First-principles data

crystal; system; functional; Al-As bond length of the newly formed bond in the product [Å]; C-As bond length of the newly formed bond in the product [Å]
clean GaAs(111)B-2×2; reaction Al(CH3)3(g) → Al(CH3)2* + CH3* (dissociative adsorption) at two atoms of one trimer (bare As and bare As), 1.66 nm² cell; r2SCAN+rVV10; 2.52; 1.96